DFT results

When orthorhombic AsBiCa3 (space group #59) (temp. 300 K) is calculated with r2SCAN+rVV10, the a-axis κph within one 100 nm crystallite is 0.85 W m⁻¹ K⁻¹, the intragrain lattice thermal conductivity along b for a grain size of 100 nm is 0.90 W m⁻¹ K⁻¹ and the κL ∥ c (within one 100 nm grain) is 0.52 W m⁻¹ K⁻¹.